{"compound": "the aqueous oxidation of the Si-P bond of SiH2(OH)-PH2 (a cluster model of phosphorus-doped silicon) by H2SO5", "system": "3 further explicit waters, etchant at 1 mol/L, its parts already together, multistep oxidation", "method": "LC-ωPBE-D3(BJ)/SMD//B3LYP-D4", "remark": "this method missed its lab check", "Gibbs energy of the reactant complex relative to the separated reactants (25 °C) [kJ/mol]": 15.7, "Gibbs energy of the first transition state relative to the separated reactants (P-O forms, O-O breaks and H transfer, 25 °C) [kJ/mol]": 101.3, "Gibbs energy of the first intermediate relative to the separated reactants (with the bond whole after the oxidant has split, 25 °C) [kJ/mol]": -330.6, "Gibbs energy of the second intermediate relative to the separated reactants (with the bond whole after the oxidant has split, 25 °C) [kJ/mol]": -343.6, "Gibbs energy of the third transition state relative to the separated reactants (Si-O forms and H transfer, 25 °C) [kJ/mol]": -330.7, "Gibbs energy of the third intermediate relative to the separated reactants (adduct after the oxidant has split, 25 °C) [kJ/mol]": -353.5}